Computed values

At the HSE06 on r2SCAN geometries level, an O atom (bonded to 1 In and 2 Ga; 3.45 Å from the defect) at an O vacancy holding one H (charge +1; as H on metal; the missing O was bonded to 2 In and 2 Ga; nearest metals Ga at 1.8 Å, Ga at 2.2 Å, In at 2.3 Å, In at 2.7 Å and Ga at 3.5 Å) in a-InGaO (In:Ga = 1:2) (remark: such values missed their lab check; a learned potential made the glass; includes a lasting rearrangement of the glass) shows a quadrupole coupling C_Q of ¹⁷O of 5.97 MHz.
At the DFT-r2SCAN level, an O atom (bonded to 1 In, 1 Ga and 2 Zn; 3.61 Å from the defect) at an O vacancy holding one H (charge -1; as H on metal; the missing O was bonded to 1 In, 1 Ga and 2 Zn; nearest metals Ga at 1.9 Å, Zn at 2.4 Å, Zn at 2.5 Å, In at 2.9 Å and Ga at 3.4 Å) in melt-quenched amorphous InGaZnO4 (quench rate 270 K/ps) (remark: such values missed their lab check; a learned potential made the glass; it may ionize in a larger cell; metals trap two of the electrons, and in HSE06 such forms are almost never as stable as charge +1) shows a quadrupole coupling C_Q of ¹⁷O of -1.70 MHz and a field-gradient asymmetry η of 0.48.
According to LAK on r2SCAN geometries, an O atom (bonded to 2 In and 2 Zn; 2.89 Å from the defect) at interstitial H (charge -1; as a hydroxyl; nearest metals Zn at 2.5 Å, Zn at 2.5 Å, Zn at 2.7 Å, In at 2.9 Å and Zn at 3.1 Å) in a-InZnO (In:Zn = 1:2) (remark: such values missed their lab check; a learned potential made the glass; it may ionize in a larger cell; metals trap two of the electrons, and in HSE06 such forms are almost never as stable as charge +1; includes a lasting rearrangement of the glass) has a quadrupole coupling C_Q of ¹⁷O of -0.55 MHz.
At the LAK on r2SCAN geometries level, an O atom (bonded to 2 In and 1 Ga; 3.48 Å from the defect) at an O vacancy holding one H (charge -1; as H on metal; the missing O was bonded to 2 In and 1 Ga; nearest metals Ga at 1.8 Å, In at 2.2 Å, In at 2.4 Å, Ga at 3.4 Å and Zn at 3.5 Å) in amorphous In-Ga-Zn oxide (In:Ga:Zn = 3:1:2) (remark: such values missed their lab check; a learned potential made the glass; it may ionize in a larger cell; metals trap two of the electrons, and in HSE06 such forms are almost never as stable as charge +1; the sign means little, as η is near 1) shows a quadrupole coupling C_Q of ¹⁷O of 4.72 MHz.